otherwise H-terminated Si(001)-(2×1), reaction Si2H5* + H* → SiH2* + SiH4(g) (elimination from an adsorbed fragment; the group's SiH3 leaves with the other site's H, and its Si atom bonds to that site) at the two atoms of one dimer (Si-Si2H5 and Si-H), 2.36 nm² cell
functional: r2SCAN+rVV10
length of the new Si-Si bond in the product: 2.32 Å